At the DD-r2SCAN level, a substitutional copper impurity at the titanium site (Cu(Ti)) in rutile TiO2 (total magnetization (μB): 1 for q = -2, 0 for q = -3) (remark: a lower electronic state was found; depends on the cell's size; such values missed their lab check) shows a relaxation energy in charge state -2, from the equilibrium geometry of charge state -3 of 0.72 eV, an electron–phonon coupling strength (Huang–Rhys factor) in charge state -2, from the geometry of charge state -3 of 17, an effective phonon energy ħΩ in charge state -2, along the -2/-3 configuration coordinate of 32 meV, a relaxation energy in charge state -3, from the equilibrium geometry of charge state -2 of 0.66 eV, an electron–phonon coupling strength (Huang–Rhys factor) in charge state -3, from the geometry of charge state -2 of 17 and an effective phonon energy ħΩ in charge state -3, along the -2/-3 configuration coordinate of 28 meV.

According to DD-r2SCAN, a substitutional fluorine impurity at the oxygen site (F(O)) in sapphire (Al2O3) (total magnetization (μB): 1 for q = 0, 0 for q = -1) (remark: one charge is never the lowest (negative U); it has rearranged away from the named sites; such values missed their lab check) has a relaxation energy in charge state 0, from the equilibrium geometry of charge state -1 of 2.83 eV and a relaxation energy in charge state -1, from the equilibrium geometry of charge state 0 of 2.05 eV.

According to r2SCAN meta-GGA, a substitutional gold impurity at the zirconium site (Au(Zr)) in monoclinic ZrO2 (total magnetization (μB): 0 for q = +1, 1 for q = 0) (remark: one charge is never the lowest (negative U); such values missed their lab check) has a relaxation energy in charge state 0, from the equilibrium geometry of charge state +1 of 2.75 eV.

According to HSE06 hybrid DFT, Sc on Si's site next to interstitial C in 4H-SiC (P63mc) (on the quasi-cubic site of Si, net spin 0 μB at charge +3 and 1 μB at charge +2) (remark: the same atoms are lower as another defect; one charge is never the lowest (negative U); an unsure charge correction; such values missed their lab check) has a relaxation energy in charge state +3, from the equilibrium geometry of charge state +2 of 0.51 eV, an electron–phonon coupling strength (Huang–Rhys factor) in charge state +3, from the geometry of charge state +2 of 7.0, an effective phonon energy ħΩ in charge state +3, along the +3/+2 configuration coordinate of 67 meV, a relaxation energy in charge state +2, from the equilibrium geometry of charge state +3 of 0.51 eV, an electron–phonon coupling strength (Huang–Rhys factor) in charge state +2, from the geometry of charge state +3 of 7.0 and an effective phonon energy ħΩ in charge state +2, along the +3/+2 configuration coordinate of 68 meV.

According to HISS, Al on C's site next to a vacancy of C in C (Fd-3m) (net spin 1 μB at charge -2 and 0 μB at charge -3) (remark: an unsure charge correction; such values missed their lab check) has a relaxation energy in charge state -2, from the equilibrium geometry of charge state -3 of 0.10 eV, an electron–phonon coupling strength (Huang–Rhys factor) in charge state -2, from the geometry of charge state -3 of 1.8, an effective phonon energy ħΩ in charge state -2, along the -2/-3 configuration coordinate of 59 meV, a relaxation energy in charge state -3, from the equilibrium geometry of charge state -2 of 0.25 eV, an electron–phonon coupling strength (Huang–Rhys factor) in charge state -3, from the geometry of charge state -2 of 3.1 and an effective phonon energy ħΩ in charge state -3, along the -2/-3 configuration coordinate of 79 meV.

According to HSE06 hybrid DFT, a substitutional phosphorus impurity at the oxygen site (P(O)) in B4 ZnO (total magnetization (μB): 0 for q = +1, 1 for q = 0) (remark: one charge is never the lowest (negative U); a lower electronic state was found; from an extrapolated curve; such values missed their lab check) has a relaxation energy in charge state 0, from the equilibrium geometry of charge state +1 of 2.79 eV.

According to HSE06 hybrid DFT, a complex of hydrogen at an interstitial site and an oxygen monovacancy (H(i)–V(O)) in monoclinic HfO2 (P2_1/c, monoclinic) (O site in a shell of 3 Hf, mean radius 2.08 Å, charge states 0 and -1 with net moments of 1 μB and 0 μB respectively, the -1 state being metastable) (remark: one charge is never the lowest (negative U); such values missed their lab check) has a relaxation energy in charge state 0, from the equilibrium geometry of charge state -1 of 1.69 eV and a relaxation energy in charge state -1, from the equilibrium geometry of charge state 0 of 0.91 eV.

At the HSE06 hybrid DFT level, a substitutional technetium impurity (Tc(Si)) in c-Si (total magnetization (μB): 1 for q = 0, 0 for q = -1) (remark: such values missed their lab check) shows a relaxation energy in charge state 0, from the equilibrium geometry of charge state -1 of 0.07 eV, an electron–phonon coupling strength (Huang–Rhys factor) in charge state 0, from the geometry of charge state -1 of 1.8, an effective phonon energy ħΩ in charge state 0, along the 0/-1 configuration coordinate of 36 meV, a relaxation energy in charge state -1, from the equilibrium geometry of charge state 0 of 0.07 eV, an electron–phonon coupling strength (Huang–Rhys factor) in charge state -1, from the geometry of charge state 0 of 1.8 and an effective phonon energy ħΩ in charge state -1, along the 0/-1 configuration coordinate of 38 meV.

According to HSE06 hybrid DFT, a complex of a zinc monovacancy and a substitutional magnesium impurity at the zinc site (V(Zn)–Mg(Zn)) in InGaZnO4 (P2/m, monoclinic) (cation-ordered cell, M = 1 μB at charge -1, M = 0 μB at charge -2) (remark: one charge is never the lowest (negative U); such values missed their lab check) has a relaxation energy in charge state -1, from the equilibrium geometry of charge state -2 of 0.81 eV, an electron–phonon coupling strength (Huang–Rhys factor) in charge state -1, from the geometry of charge state -2 of 29, an effective phonon energy ħΩ in charge state -1, along the -1/-2 configuration coordinate of 22 meV, a relaxation energy in charge state -2, from the equilibrium geometry of charge state -1 of 1.42 eV, an electron–phonon coupling strength (Huang–Rhys factor) in charge state -2, from the geometry of charge state -1 of 41 and an effective phonon energy ħΩ in charge state -2, along the -1/-2 configuration coordinate of 31 meV.

At the r2SCAN meta-GGA level, a substitutional cobalt impurity at the germanium site (Co(Ge)) in rutile GeO2 (P4_2/mnm, tetragonal) (total magnetization (μB): 1 for q = 0, 0 for q = -1) (remark: a lower electronic state was found; such values missed their lab check) shows a relaxation energy in charge state 0, from the equilibrium geometry of charge state -1 of 0.63 eV, an electron–phonon coupling strength (Huang–Rhys factor) in charge state 0, from the geometry of charge state -1 of 8.4, an effective phonon energy ħΩ in charge state 0, along the 0/-1 configuration coordinate of 63 meV, a relaxation energy in charge state -1, from the equilibrium geometry of charge state 0 of 0.65 eV, an electron–phonon coupling strength (Huang–Rhys factor) in charge state -1, from the geometry of charge state 0 of 8.5 and an effective phonon energy ħΩ in charge state -1, along the 0/-1 configuration coordinate of 66 meV.

According to r2SCAN meta-GGA, a complex of a gallium monovacancy and a substitutional sulfur impurity at the oxygen site (V(Ga)–S(O)) in beta-Ga2O3 (mean bond lengths 1.84 Å to the 4 O neighbours of the Ga site and 1.91 Å to the 3 Ga neighbours of the O site, net magnetization 0 μB at charge -1 and 1 μB at charge -2, metastable configuration of charge -1) (remark: the same atoms are lower as another defect; a lower electronic state was found; one charge is never the lowest (negative U); from an extrapolated curve; such values missed their lab check) has a relaxation energy in charge state -2, from the equilibrium geometry of charge state -1 of 2.95 eV.

According to HISS, a substitutional sulfur impurity at the nitrogen site (S(N)) in wurtzite AlN (P6_3mc, hexagonal) (total magnetization (μB): 0 for q = +1, 1 for q = 0) (remark: such values missed their lab check) has a relaxation energy in charge state +1, from the equilibrium geometry of charge state 0 of 1.53 eV, an electron–phonon coupling strength (Huang–Rhys factor) in charge state +1, from the geometry of charge state 0 of 26, an effective phonon energy ħΩ in charge state +1, along the +1/0 configuration coordinate of 56 meV, an effective phonon energy ħΩ in charge state 0, along the +1/0 configuration coordinate of 58 meV and a spectral width of the emission at T = 0 K (h⁺ capture, initial q = 0) of 0.74 eV.

According to r2SCAN meta-GGA, a substitutional rhodium impurity at the indium site (Rh(In)) in zinc-blende InP (total magnetization (μB): 1 for q = +1, 2 for q = 0) (remark: the spin is unsure; such values missed their lab check) has a relaxation energy in charge state +1, from the equilibrium geometry of charge state 0 of 0.13 eV, an electron–phonon coupling strength (Huang–Rhys factor) in charge state +1, from the geometry of charge state 0 of 9.0, an effective phonon energy ħΩ in charge state +1, along the +1/0 configuration coordinate of 13 meV, a relaxation energy in charge state 0, from the equilibrium geometry of charge state +1 of 0.14 eV, an electron–phonon coupling strength (Huang–Rhys factor) in charge state 0, from the geometry of charge state +1 of 9.3 and an effective phonon energy ħΩ in charge state 0, along the +1/0 configuration coordinate of 14 meV.

At the DD-r2SCAN level, a substitutional carbon impurity at the silicon site (C(Si)) in beta-Si3N4 (P6_3/m, hexagonal) (total magnetization (μB): 0 for q = 0, 1 for q = -1) (remark: one charge is never the lowest (negative U); such values missed their lab check) shows a relaxation energy in charge state 0, from the equilibrium geometry of charge state -1 of 1.67 eV, an electron–phonon coupling strength (Huang–Rhys factor) in charge state 0, from the geometry of charge state -1 of 21, an effective phonon energy ħΩ in charge state 0, along the 0/-1 configuration coordinate of 74 meV, a relaxation energy in charge state -1, from the equilibrium geometry of charge state 0 of 2.02 eV, an electron–phonon coupling strength (Huang–Rhys factor) in charge state -1, from the geometry of charge state 0 of 43 and an effective phonon energy ħΩ in charge state -1, along the 0/-1 configuration coordinate of 43 meV.

According to DD-RSH-CAM, a substitutional lithium impurity at the boron site (Li(B)) in zinc-blende BP (F-43m, cubic) (remark: unreliable, as a larger cell changes the relaxation energy greatly) has a lattice relaxation energy for hole capture by the -2 charge state of 0.15 eV and an average vibrational quantum for hole capture by a center of charge -2 of 82 meV.

According to HISS, Si on Hf's site next to a vacancy of O in HfZrO4 (Pc) (on the O site with 2 Hf + 1 Zr neighbours at a mean 2.11 Å, net spin 0 μB at charge +2 and 1 μB at charge +1) (remark: one charge is never the lowest (negative U); such values missed their lab check) has a relaxation energy in charge state +2, from the equilibrium geometry of charge state +1 of 1.36 eV, an electron–phonon coupling strength (Huang–Rhys factor) in charge state +2, from the geometry of charge state +1 of 45, an effective phonon energy ħΩ in charge state +2, along the +2/+1 configuration coordinate of 26 meV, a relaxation energy in charge state +1, from the equilibrium geometry of charge state +2 of 1.31 eV, an electron–phonon coupling strength (Huang–Rhys factor) in charge state +1, from the geometry of charge state +2 of 42 and an effective phonon energy ħΩ in charge state +1, along the +2/+1 configuration coordinate of 27 meV.

At the r2SCAN+rVV10 with HSE06 band edges level, interstitial Pd in Al2SbAs (P-4m2) (an ordered alloy) (remark: a lower state may be missing; unreliable, as a larger cell changes the relaxation energy greatly) shows a reorganization energy for electron capture by the q = +1 defect of 0.24 eV and a mean phonon energy Eph for capture of an electron by the +1 charge state of 21 meV.

At the DD-r2SCAN level, interstitial F next to interstitial H in bixbyite In2O3 (Ia-3) (net spin 1 μB at charge +1 and 0 μB at charge 0) (remark: from an extrapolated curve; such values missed their lab check) shows a relaxation energy in charge state +1, from the equilibrium geometry of charge state 0 of 0.83 eV and an electron–phonon coupling strength (Huang–Rhys factor) in charge state +1, from the geometry of charge state 0 of 29.

According to DD-r2SCAN, a substitutional vanadium impurity at the tin site in tetragonal rutile SnO2 (total magnetization (μB): 1 for q = 0, 2 for q = -1) (remark: such values missed their lab check) has a relaxation energy in charge state 0, from the equilibrium geometry of charge state -1 of 0.93 eV, an electron–phonon coupling strength (Huang–Rhys factor) in charge state 0, from the geometry of charge state -1 of 13, an effective phonon energy ħΩ in charge state 0, along the 0/-1 configuration coordinate of 70 meV, a relaxation energy in charge state -1, from the equilibrium geometry of charge state 0 of 0.93 eV, an electron–phonon coupling strength (Huang–Rhys factor) in charge state -1, from the geometry of charge state 0 of 13 and an effective phonon energy ħΩ in charge state -1, along the 0/-1 configuration coordinate of 68 meV.

At the HISS level, a substitutional carbon impurity at the oxygen site (C(O)) in hexagonal La2O3 (total magnetic moment 1 μB for q = +1 and 2 μB for q = 0, metastable configuration at q = 0) (remark: one charge is never the lowest (negative U); from an extrapolated curve; such values missed their lab check) shows a relaxation energy in charge state 0, from the equilibrium geometry of charge state +1 of 1.20 eV and an electron–phonon coupling strength (Huang–Rhys factor) in charge state 0, from the geometry of charge state +1 of 48.

At the HSE06 hybrid DFT level, a complex of fluorine at an interstitial site and a gallium monovacancy (F(i)–V(Ga)) in wurtzite GaN (P6_3mc, hexagonal) (total magnetization (μB): 0 for q = -2, 1 for q = -3) (remark: a lower electronic state was found; one charge is never the lowest (negative U); such values missed their lab check) shows a relaxation energy in charge state -2, from the equilibrium geometry of charge state -3 of 2.45 eV.

At the DD-r2SCAN level, a substitutional magnesium impurity at the boron site (Mg(B)) in h-BN (P6_3/mmc, hexagonal) (total magnetization (μB): 1 for q = 0, 0 for q = -1) (remark: it has rearranged away from the named sites; such values missed their lab check) shows a relaxation energy in charge state 0, from the equilibrium geometry of charge state -1 of 0.71 eV, an electron–phonon coupling strength (Huang–Rhys factor) in charge state 0, from the geometry of charge state -1 of 14, an effective phonon energy ħΩ in charge state 0, along the 0/-1 configuration coordinate of 44 meV, a relaxation energy in charge state -1, from the equilibrium geometry of charge state 0 of 0.79 eV, an electron–phonon coupling strength (Huang–Rhys factor) in charge state -1, from the geometry of charge state 0 of 16 and an effective phonon energy ħΩ in charge state -1, along the 0/-1 configuration coordinate of 45 meV.

According to DD-r2SCAN, a complex of hydrogen at an interstitial site and a substitutional phosphorus impurity at the silicon site (H(i)–P(Si)) in α-quartz SiO2 (total magnetization (μB): 0 for q = +2, 1 for q = +1) (remark: it has rearranged away from the named sites; one charge is never the lowest (negative U); the pair isn't bound at some charges; such values missed their lab check) has a relaxation energy in charge state +2, from the equilibrium geometry of charge state +1 of 5.07 eV.

At the DD-RSH-CAM level, oxygen at an interstitial site (O(i)) in ordered In0.125Al0.875N (Cm, monoclinic) (ordered alloy) (remark: a lower state may be missing; this method missed its lab check on levels) shows a reorganization energy for electron capture by the q = +1 defect of 1.30 eV, a mean phonon energy Eph for capture of an electron by the +1 charge state of 87 meV, a lower-bound Huang-Rhys factor for capture of an electron by the defect with charge +1 of 15.0 and a classical activation energy for non-radiative electron capture by a centre of charge +1 of 0.97 eV.